Calculated properties

formula, system, theory, remark, result
"HfO2(001) (monoclinic, clean surface)", "ordered monolayer of the carboxylic acid C19H38O2 (R-COOH → RCOO* + H*, R = octadecyl, H* on a surface anion), packing density 3.79 molecules/nm², 1 per supercell", optB88-vdW on rev-vdW-DF2 geometries, this kind of calculation missed its lab check; such changes were mostly too negative; includes a rearrangement of the surface, "change in work function on coating (the step in the vacuum level, with no band bending) -1.79 eV"
gaseous CF2CO, 10 Pa in 100 Pa of N2, unimolecular rate theory on CCSD(T)//PBE0-D3(BJ), the same calculation in ωB97M-V missed its lab check on main-group rates; faster routes may be missing, log10 of an upper bound on the total one-step unimolecular decomposition rate in s⁻¹ (100 °C) 7.0; log10 of an upper bound on the total one-step unimolecular decomposition rate in s⁻¹ (200 °C) 6.9; log10 of an upper bound on the total one-step unimolecular decomposition rate in s⁻¹ (300 °C) 6.9; log10 of an upper bound on the total one-step unimolecular decomposition rate in s⁻¹ (400 °C) 6.8